Simulation summary

At the DFT-r2SCAN level, BaCuAmO2(BO3) (P4bm) shows a splitting between the top valence band and the next same-spin band of 0.00 eV.

At the DFT-r2SCAN level, NaTlPuF6 (P-31c) shows a splitting between the top valence band and the next same-spin band of 0.00 eV and an energy distance to the opposite-spin VBM of 1.21 eV.

According to r2SCAN+U+rVV10, Sr2FeO3Br (P4/nmm) has a splitting between the top valence band and the next same-spin band of 0.00 eV.

At the r2SCAN+U level, PbAc2NiO6 (C2/m) shows a splitting between the top valence band and the next same-spin band of 0.28 eV.

At the DFT-r2SCAN level, Na2PuSbS4 (P2/m) shows a splitting between the top valence band and the next same-spin band of 0.00 eV.

According to r2SCAN+rVV10, CePdI6 (P-31m) has a splitting between the top valence band and the next same-spin band of 0.00 eV.

According to DFT-r2SCAN, CrCmOS2 (C2/m) has a splitting between the top valence band and the next same-spin band of 0.65 eV.

According to DFT-r2SCAN, CmNbO4 (P2/c) has a splitting between the top valence band and the next same-spin band of 0.00 eV.

According to r2SCAN+U, SrBiFeO4 (P21/m) has a splitting between the top valence band and the next same-spin band of 0.00 eV.

According to r2SCAN+U, BeCoSi2O6 (Ibam) has a splitting between the top valence band and the next same-spin band of 0.17 eV.

At the r2SCAN+rVV10 level, AgSe2O5 (C2/c) shows a splitting between the top valence band and the next same-spin band of 0.03 eV.

At the DFT-r2SCAN level, Ag2CdZnF8 (P-1) shows a splitting between the top valence band and the next same-spin band of 0.04 eV.